{"compound": "ordered W₀.₅Mo₀.₅S₂", "space_group": "Pmma, No. 51", "system": "Re on the Mo site, substituted fraction x = 1/4", "method": "PET-OMat-S+D3(BJ) (machine-learned potential)", "substitution energy [eV]": 1.26}
{"compound": "ordered Si₀.₅Ge₀.₅", "space_group": "Imm2, No. 44", "system": "neutral Ge vacancy defect, +1.2% biaxial (110) strain, 32-atom supercell, Si-rich conditions", "method": "PET-OMAD-S (machine-learned potential)", "defect formation energy [eV]": 3.28}
{"compound": "PtS₂Se₄Sn₂", "space_group": "Cm, No. 8", "system": "ultrathin sheet, 2-layer stack", "method": "PBE+D3(BJ)", "cleavage energy [J/m²]": 0.41}
{"compound": "δ-Al₃Pd₂(0001) surface", "space_group": "P3̄m1, No. 164", "system": "10.4 Å slab", "method": "DFT-PBE", "surface energy [J/m²]": 1.42}